DFT results

When the etch step (*O)SiF3 + HF(g) → *OH + SiF4(g) (HF breaking the last Si-O back bond, with a neighbouring group of the surface as the proton's relay; once the site has reacted with 2 HF) on a-SiO2 with a free-OH surface coverage of 1.4 groups/nm² (initial coordination shell of the reacting Si: 3 F at 1.56, 1.57 and 1.58 Å plus 1 O at 1.59 Å, scissile bond 1.59 Å, supercell area 1.45 nm²) is calculated with transition-state theory on HSE06-D3(BJ)//r²SCAN+rVV10 with a CCSD(T) cluster correction (remark: r2SCAN+rVV10 missed its lab check on barriers; a lower path may exist; one patch of a glass that a learned potential made; one site of one small amorphous model; the surface is metastable, as it has a lower form), the log10(r/s⁻¹) for barrier crossing per vacant site from the gas at 1 Torr and 25 °C is -27.1, the log10(r/s⁻¹) for barrier crossing per vacant site from the gas at 1 Torr and 250 °C is -14.5, the log10(r/s⁻¹) for barrier crossing per vacant site from the gas at 1 Torr and 600 °C is -7.8, the decadic logarithm of the barrier-crossing rate constant in s⁻¹ from the adsorbed state at 25 °C is -23.1, the decadic logarithm of the barrier-crossing rate constant in s⁻¹ from the adsorbed state at 250 °C is -8.1 and the decadic logarithm of the barrier-crossing rate constant in s⁻¹ from the adsorbed state at 600 °C is -0.1.

When the etch step (*Si)2(*SiCl)SiCl + H2O(g) → (*Si)2(*SiCl)Si(OH) + HCl(g) (H2O replacing Cl) on Si(100)-(2×1), with one Cl on each dimer atom (1.18 nm² cell) is calculated with transition-state theory on HSE06-D3(BJ)//r²SCAN+rVV10 with a CCSD(T) cluster correction (remark: r2SCAN+rVV10 missed its lab check on barriers), the log10(r/s⁻¹) for barrier crossing per vacant site from the gas at 1 Torr and 25 °C is -9.4, the log10(r/s⁻¹) for barrier crossing per vacant site from the gas at 1 Torr and 250 °C is -4.6, the log10(r/s⁻¹) for barrier crossing per vacant site from the gas at 1 Torr and 600 °C is -1.9, the decadic logarithm of the barrier-crossing rate constant in s⁻¹ from the adsorbed state at 25 °C is -3.3 and the decadic logarithm of the barrier-crossing rate constant in s⁻¹ from the adsorbed state at 250 °C is 3.2.